First-principles data

formula	space group	system	method	remark	result
Cu3Mg4Ge	C2/m, no. 12	-	r2SCAN meta-GGA	-	density of states within about 0.4 eV of the Fermi level 0.270 states/eV per atom
ZrHf2C2N(11-20) surface	P3m1, no. 156	9.8 Å film	MS-B86bl	-	calculated band gap 0.0 eV
Cu9Ag	C2/m, no. 12	-	PET-MAD-S 1.6 (machine-learned potential)	without LO-TO splitting	top optical phonon 235 cm⁻¹
CdCa2O3	P-3m1, no. 164	point defect Cl_O (next to 3 Ca and 3 Cd), 1 in 12	mTASK	doubtful: the moment doesn't fit the electron count, so bands are partly filled on this k-mesh	reflectance at 589 nm 6.500 %; refractive index at 589 nm 1.665; extinction coefficient at 589 nm 0.142; refractive index at 193 nm 2.032; extinction coefficient at 193 nm 0.353
SnInAu6Sc8	C2/m, no. 12	-	PET-OMAD-S (machine-learned potential)	-	shear modulus (Hill average) 30.54 GPa; Young's modulus (Hill average) 82.95 GPa; highest zone-centre vibration of the computed cell 240.5 cm⁻¹; energy of mixing from Sc4Au3In and Sc4Au3Sn in the R-3m structure -0.807 meV/atom; Poisson's ratio (Hill average) 0.358; longitudinal speed of sound in a polycrystal 3.829 km/s
V2MgO6	C2/m, no. 12	point defect Zn_V, 1 in 6	DD-r2SCANH	doubtful	calculated widest gap near the Fermi level 2.630 eV
CaSc4Zn5	P4/mmm	(101) surface, 9.9 Å film	r2SCAN meta-GGA	-	density of states within about 0.2 eV of the Fermi level 0.900 states/eV per atom
PbSr2Ba2GeS8	Pm, no. 6	-	GGA-PBEsol	-	energy of formation -1.4 eV per atom